At the PBE0@PBE level, a two-dimensional crystal of Ge2S3SeSn2 (remark: doubtful) shows an electron affinity of 3.54 eV.
At the DFT (PBE) level, In2PSb (R3m) shows a lattice constant a of 4.450 Å, a lattice constant c of 21.91 Å, a density of 5.070 g/cm³, a mean distance to the nearest neighbour of 2.659 Å and a shortest distance between two atoms of 2.581 Å.
According to DFT (r2SCAN), GeSi3 (C2, #5) (remark: doubtful) has a density of states within about 0.2 eV of the Fermi level of 0.055 states/eV per atom.
At the CHGNet 0.3.0 (machine-learned potential) level, the (0001) surface of beta-Si3N4 (P63/m) (5.8 Å film) shows a surface energy of 2.21 J/m2. Measurements on Si3N4 (phase not stated) find a mean surface energy of 1.8 J/m² (clean powder surface).
At the HSE06@PBE level, a sheet of In2SeS (P-3m1) (1 layer) (remark: doubtful) shows an electron affinity of 4.12 eV.
According to DFT-LDA, Ge3Si7 (C2) has a calculated widest gap near the Fermi level of 0.555 eV and a calculated gap between filled and empty levels of 0.555 eV. Experimentally, Si0.70Ge0.30 (alloy, amorphous) has an optical gap of 1.5 eV (film, hydrogenated amorphous alloy).
At the WC level, CHfN5Zr5 (Cm, #8) (remark: doubtful: it includes the strain energy of another functional's geometry) shows an energy of mixing from Hf6CN5 and Zr6CN5 in the C2/m structure of -4.227 meV/atom.
According to GFN1-xTB (tight binding), LiTi3S6 (P-3m1) has a density of states within about 0.4 eV of the Fermi level of 0.758 states/eV per atom.
At the DFT (PBEsol) level, a Ta-on-Hf substitution (TaHf) in HfSi4Ti (F222, #22) (1 out of 6) shows a density of states within about 0.4 eV of the Fermi level of 0.314 states/eV per atom.
According to HSE06@PBE, a sheet of MoSeTe (P-3m1) (2 layers) has a calculated band gap of 1.04 eV.
According to DFT (PBEsol), the (11-20) facet of GaInSb2 (P3m1, #156) (thickness t = 4.5 Å) has an electron affinity of 3.82 eV.
According to DFT (PBE), the (100) facet of Si2Zr3 (P4/mbm, #127) (thickness t = 3.6 Å) has a work function of 3.63 eV.